Computed values

α-quartz SiO2(0001) with 9.7 geminal silanols per nm², then modified (OH replaced by Cl: 9.7 per nm²), recoil ejection of OSiCl3 from the surface, kick along the outward normal to the group OSiCl3 as a whole, which has 1 O-Si bond to the surface and whose O lies 2.95 Å below the highest atom, 1.44 nm² cell at 0 K, one trajectory after a recoil of 21.11 eV / r2SCAN molecular dynamics / OSiCl3 displacement along the outward normal at t = 100.59 fs: 3.51 Å / OSiCl3 displacement along the outward normal at t = 122.88 fs: 4.01 Å / OSiCl3 displacement along the outward normal at t = 145.61 fs: 4.51 Å